Simulation summary

formula, space group, case, functional, remark, result
"Mo(110)-(2×1)-O, 0.5 ML O in threefold hollow sites", -, "one impact of a neutral 25 eV Ar atom, normal incidence, aimed 0.1 Å from the highest atom (O), path passing 0.10 Å from O 1.1 Å above the top and 1.65 Å from Mo at the top, slab at 0 K, depth below the host's highest atom (negative above)", r2SCAN molecular dynamics, "one trajectory, not a mean", kinetic energy of the target slab 376.6 fs into the simulation 5.18 eV
Rh(EtCp)(chd) adsorbed on Rh(100), -, "chd: 1,3-cyclohexadiene", detailed balance with unit sticking on rev-vdW-DF2, this method missed its lab check on binding energies, log₁₀ of the desorption rate coefficient in s⁻¹ at 200 °C -2.5; log₁₀ of the desorption rate coefficient in s⁻¹ at 300 °C 1.0; log₁₀ of the desorption rate coefficient in s⁻¹ at 400 °C 3.4
ordered Hf0.5Zr0.5O2, "Pc, #7", "gold replacing hafnium, net spin moment: 0 μB for charge -1, 1 μB for charge -2", r2SCAN + one-dimensional multiphonon theory with HSE06 coupling, "the host also self-traps holes; other routes probably dominate; depends on where the coupling is taken; such values missed their lab check badly, and real capture can be far faster", "direct NMP hole capture cross section, 300 K, charge state -2 2.5e-18 cm²"
"Hf(NEtMe)4 adsorbed on hydroxylated β-Ga2O3(010), with 5.8 terminal OH and 5.8 bridging OH per nm²", -, "coverage 0.49 per nm², reacted: HfC12H34N4 (with H2 from the surface, on O)", ωB97M-V//r2SCAN+rVV10, not checked against measurements; other products may be lower, reactive adsorption energy from the gas (negative if exothermic) -3.29 eV
amorphous In-Zn-O with In:Zn = 1:2, -, "48 Zn atoms, defect-free quenched configuration #3", r²SCAN, such values missed their lab check; a learned potential made the glass, average magnitude of the ⁶⁷Zn quadrupole coupling constant C_Q over all Zn atoms 20.1 MHz; average absolute nuclear quadrupole coupling constant (C_Q) of ⁶⁷Zn for the 39 sites with 4-fold oxygen coordination 20.6 MHz; average absolute nuclear quadrupole coupling constant (C_Q) of ⁶⁷Zn for the 8 sites with 5-fold oxygen coordination 18.9 MHz
wurtzite ZnO alloyed with Be at 8.33% of the cation sites, -, "ε = 0% (biaxial), (0001) film, Zn44Be4O48 SQS supercell, collective wurtzite-to-wurtzite inversion via the layered-hexagonal geometry", PBEsol, the same calculation in r2SCAN+rVV10 missed its lab check; real films switch at far lower fields, "intrinsic coercive field from the maximum slope of the switching path, forward 29.9 MV/cm; backward intrinsic coercive field (maximum-slope estimate from the switching path) 30.1 MV/cm"
sublimation Ga3(CH2SiMe3)6(N3)3(s) → Ga3(CH2SiMe3)6(N3)3(g) (CH2SiMe3 has SMILES C[Si](C)(C)[CH2-]), -, "molecular solid, P-1, 2 f.u. per primitive cell", r2SCAN+rVV10//rev-vdW-DF2, the same calculation in rev-vdW-DF2 missed its lab check on differences between like compounds, sublimation energy at 0 K without ZPE 176.7 kJ mol⁻¹; ΔH_sub(298 K) estimated as ΔE_static − 2RT 171.8 kJ mol⁻¹
cubic ZnS, -, "nitrogen replacing sulfur, net spin moment: 1 μB for charge +2, 0 μB for charge +1", HISS + one-dimensional multiphonon theory with HSE06 coupling, "it has rearranged away from the named sites; the carrier changes its orbital on the way; such values missed their lab check badly, and real capture can be far faster", "direct NMP hole capture cross section, 300 K, charge state +1 2.1e-19 cm²"